First-principles data

Si5C (space group P3m1, no. 156), (11-20) surface, 7.2 Å thick layer
functional: PBEsol
mean density of states in a window of roughly ±0.2 eV centred on EF: 0.207 states/eV per atom

hexagonal TaSi2
functional: LDA
mean density of states in a window of roughly ±0.2 eV centred on EF: 0.366 states/eV per atom

HfCuGe (space group I4/mmm, no. 139), (001) surface, 6.7 Å thick layer
functional: LDA
mean density of states in a window of roughly ±0.2 eV centred on EF: 0.373 states/eV per atom

Hf3NbN4 (space group C2/m, no. 12)
functional: rVV10
mean density of states in a window of roughly ±0.2 eV centred on EF: 0.329 states/eV per atom